First-principles data

germanium-I, v_Ge–N_Ge pair, at the measured lattice, charge -3, C3v symmetry, atom: the defect's N, with 3 Ge as neighbours
functional: r²SCAN
remark: a nearby empty level may soften the modes too much
single-atom (Einstein) wavenumber (stiffest axis, with all other atoms held): 523 cm-1
single-atom (Einstein) wavenumber (middle axis, with all other atoms held): 522 cm-1
single-atom (Einstein) wavenumber (softest axis, with all other atoms held): 238 cm-1

monoclinic zirconium dioxide (space group P2_1/c), Nb_Zr–C_O pair, charge +3, at a 3-fold site of O, C1 symmetry, atom: the defect's C, with 2 O, 1 Nb and 2 Zr as neighbours
functional: r²SCAN
single-atom (Einstein) wavenumber (stiffest axis, with all other atoms held): 853 cm-1
single-atom (Einstein) wavenumber (middle axis, with all other atoms held): 676 cm-1
single-atom (Einstein) wavenumber (softest axis, with all other atoms held): 472 cm-1